formula & symmetry & case & functional & theoretical bandgap energy [eV] & experiment \\
\hline
Hf3Ti2C2N3 & Imm2 & (010) surface, 8.9 Å film & HSE06 & 0.00 & - \\
intermetallic MgIr$_{2}$In & Fm$\bar{3}$m, #225 & - & HSE06 & 0.00 & - \\
GeAsSe & C2/m, #12 & - & r²SCAN+D3(BJ)-ATM & 0.69 & - \\
RbVN2 & I-42d & - & rMS-RPBEl & 0.73 & - \\
intermetallic Ti$_{3}$RhPt$_{2}$ & - & film, in (110) orientation,, ~8 Å thick ({110} of the parent tetragonal lattice), outermost Pt replaced by Ni & r2SCAN & 0.00 & - \\
indium tin selenide (InSn$_{3}$Se$_{4}$) & P4/mmm, #123 & (110) face, 14.8 Å thick film & HSE03 & 0.00 & - \\
La$_{4}$MoSeS$_{2}$Te$_{8}$ & Cm, #8 & - & optB88-vdW & 0.00 & - \\
nickel silicide (Ni$_{2}$Si) & Fm$\bar{3}$m, #225 & (111) face, 15.2 Å thick film & LDA & 0.00 & bulk Ni2Si (Pnma): band gap = 0 eV (metallic, no gap) \\
RbNaLiAsCl$_{6}$ & R3, #146 & - & LAK & 4.10 & - \\
Ti8Ta6Al & R-3 & - & HISS & 0.00 & - \\
Ti5Se4 & I4/m & (110) surface, 13.6 Å film & HSE06 & 0.00 & - \\
intermetallic Rh$_{3}$Ga & - & film, in (111) orientation,, ca. 13 Å thick, outermost gallium exchanged for indium & HSE12s & 0.00 & - \\
Al2PAs & I-42d & (110) surface, 9.8 Å film & HSE06 & 1.56 & - \\
tantalum niobium nickel silicide (TaNbNi$_{2}$Si$_{4}$) & P4mm, #99 & - & HSE06 & 0.00 & - \\
fluorite-type RaF$_{2}$ & - & (110) face, 6.7 Å thick film & HSE06 & 6.64 & - \\
titanium tin telluride (Ti$_{4}$SnTe$_{8}$) & F$\bar{4}$3m, #216 & (001) face, 5.6 Å thick film & HSE06 & 0.42 & - \\